{"formula": "Mn2Ru3Al", "sg": "Cmmm, orthorhombic", "xc": "r2SCAN", "stiffness coefficient c11 [GPa]": 393, "stiffness coefficient c12 [GPa]": 79.5, "stiffness coefficient c13 [GPa]": 162, "stiffness coefficient c22 [GPa]": 395, "stiffness coefficient c23 [GPa]": 159, "stiffness coefficient c33 [GPa]": 320}
{"formula": "Ca2RuGe2", "sg": "C2/m, monoclinic", "xc": "r2SCAN", "absorptive part of the interband relative permittivity at 0.5 eV": 29, "absorptive part of the interband relative permittivity at 0.75 eV": 22, "absorptive part of the interband relative permittivity at 1 eV": 17, "absorptive part of the interband relative permittivity at 1.25 eV": 13, "absorptive part of the interband relative permittivity at 1.5 eV": 16, "absorptive part of the interband relative permittivity at 2 eV": 13}
{"formula": "hexagonal YGaO3", "sg": "P63cm", "xc": "r2SCAN", "B/G": 2.17, "speed of sound (longitudinal) [km s⁻¹]": 7.09, "shear sound velocity [km s⁻¹]": 3.79, "average acoustic velocity [km s⁻¹]": 4.23, "TD [K]": 546, "minimum lattice contribution to the thermal conductivity [W/m·K]": 1.5}
{"formula": "Ti4C3N", "sg": "R-3m, rhombohedral", "xc": "r2SCAN", "Ti 3d PDOS at EF (states/eV/Ti atom)": 0.27, "C 2p PDOS at EF (states/eV/C atom)": 0.083, "N 2p PDOS at EF (states/eV/N atom)": 0.074}
{"formula": "TiTaRhPt", "sg": "I-4m2, tetragonal", "xc": "r2SCAN", "Re(ε) at 633 nm": 2.3, "imaginary part of the dielectric function at 633 nm": 19}
{"formula": "LiBiSnCl6", "sg": "P-31c, trigonal", "xc": "r2SCAN+rVV10", "3p-projected electron count per Cl site in the occupied bands": 5.5, "occupied Cl 3p band center relative to the valence band maximum [eV]": -2.70}
{"formula": "Y6CO5", "sg": "C2/m, monoclinic", "xc": "r2SCAN", "reflectance at a wavelength of 450 nm [%]": 27, "reflectance at a wavelength of 550 nm [%]": 80, "reflectance at a wavelength of 633 nm [%]": 88, "reflectance at a wavelength of 650 nm [%]": 89}
{"formula": "SrAgZn2Ge", "sg": "Imm2", "xc": "r2SCAN", "zz component of the Sr electric-field-gradient tensor in its principal axis system [×10²¹ V/m²]": 2.24, "electric field gradient asymmetry η at the strontium nucleus": 0.21, "Sr quadrupolar coupling constant CQ (absolute value) [MHz]": 16.5, "position of the highest-frequency peak in the strontium NQR spectrum [MHz]": 2.75, "zz component of the Ag electric-field-gradient tensor in its principal axis system [×10²¹ V/m²]": -5.40, "electric field gradient asymmetry η at the silver nucleus": 0.67}
{"formula": "PrFeSb3", "sg": "Pbcm", "xc": "r2SCAN", "mean atoms-in-molecules (AIM) charge on Pr [e]": 1.52, "mean atoms-in-molecules (AIM) charge on Fe [e]": 0.17, "mean atoms-in-molecules (AIM) charge on Sb [e]": -0.56}
{"formula": "Ta5Al4", "sg": "P6_3/mcm, hexagonal", "xc": "r2SCAN", "Ta 5d PDOS at EF (states/eV/Ta atom)": 0.48, "Al 3p PDOS at EF (states/eV/Al atom)": 0.098}
{"formula": "FeCr2Ti3(PO4)6", "sg": "P1, triclinic", "xc": "r2SCAN+U", "E_form [eV/atom]": -2.60}
{"formula": "Na2Ni(AsO4)(CO3)", "sg": "P2_1/m, monoclinic", "xc": "r2SCAN+U", "T_Curie [K]": 20, "T_MFA [K]": 40, "θCW [K]": 40, "bandwidth of spin-wave excitations [meV]": 39, "spin-wave exchange stiffness D [meV Å²]": 36, "exchange stiffness [pJ/m]": 0.09}
{"formula": "Ca2CuO3 (dicalcium cuprate)", "sg": "Immm, orthorhombic", "xc": "r2SCAN", "me*[010] [m_e]": 0.78, "conduction-band effective mass along c [m_e]": 2.4, "me* along a [m_e]": 22}
{"formula": "CaSc3Au4", "sg": "R-3m, rhombohedral", "xc": "r2SCAN", "electronic DOS at the Fermi energy [per eV per atom]": 0.53}
{"formula": "Sr3Mg2In3", "sg": "Immm", "xc": "r2SCAN", "CIE 1976 lightness": 82, "a* coordinate in CIELAB color space": 0.00, "colour coordinate b*": 3, "C* value in CIELAB color space": 3}
{"formula": "In2GaAs3", "sg": "I-4m2, tetragonal", "xc": "r2SCAN+rVV10", "5s-projected electron count per In site in the occupied bands": 1.0, "occupied In 5s band center relative to the valence band maximum [eV]": -5.97, "5p-projected electron count per In site in the occupied bands": 1.7, "4s-projected electron count per Ga site in the occupied bands": 1.1, "occupied Ga 4s band center relative to the valence band maximum [eV]": -6.94, "4p-projected electron count per Ga site in the occupied bands": 1.8}
{"formula": "C3H12Li2N6O7S", "sg": "C2/c, monoclinic", "xc": "r2SCAN+rVV10", "2p-projected electron count per C site in the occupied bands": 1.6, "occupied C 2p band center relative to the valence band maximum [eV]": -5.71, "2p-projected electron count per O site in the occupied bands": 4.9, "occupied O 2p band center relative to the valence band maximum [eV]": -2.61, "2p-projected electron count per N site in the occupied bands": 4.2, "occupied N 2p band center relative to the valence band maximum [eV]": -4.64}
{"formula": "Mg4NiPtIn2", "sg": "P-6m2, hexagonal", "xc": "r2SCAN", "Ni 3d PDOS at EF (states/eV/Ni atom)": 0.43, "Pt 5d PDOS at EF (states/eV/Pt atom)": 0.15, "In 5s PDOS at EF (states/eV/In atom)": 0.051, "In 5p PDOS at EF (states/eV/In atom)": 0.62}
{"formula": "Ca6AuIn2", "sg": "P4_2/mnm, tetragonal", "xc": "r2SCAN", "5d-projected electron count per Au site in the occupied bands": 9.9, "occupied Au 5d band center relative to the Fermi level [eV]": -4.92, "5s-projected electron count per In site in the occupied bands": 1.6, "occupied In 5s band center relative to the Fermi level [eV]": -5.35, "5p-projected electron count per In site in the occupied bands": 3.8, "occupied In 5p band center relative to the Fermi level [eV]": -1.28}
{"formula": "Ta2Te3S", "sg": "P-1, triclinic", "xc": "r2SCAN+rVV10", "resistivity × MFP, worst axis [×10⁻¹⁶ Ω m²]": 69.5}
{"formula": "monoclinic Cr3S4", "xc": "r2SCAN", "magnetic moment [μ_B/atom]": 0.00}
{"formula": "Pr2Ir2O7 pyrochlore", "xc": "r2SCAN", "net magnetic moment excluding 4f moments [μB per formula unit]": 0.00}
{"formula": "Pd3CuZn12", "sg": "P4/mmm", "xc": "r2SCAN", "mean atoms-in-molecules (AIM) charge on Pd [e]": -0.65, "mean atoms-in-molecules (AIM) charge on Cu [e]": -0.19, "mean atoms-in-molecules (AIM) charge on Zn [e]": 0.18}
{"formula": "GaHf3N2", "sg": "P6_3/mmc, hexagonal", "xc": "r2SCAN", "Ga 4s PDOS at EF (states/eV/Ga atom)": 0.011, "Ga 4p PDOS at EF (states/eV/Ga atom)": 0.092, "Hf 5d PDOS at EF (states/eV/Hf atom)": 0.60, "N 2p PDOS at EF (states/eV/N atom)": 0.080}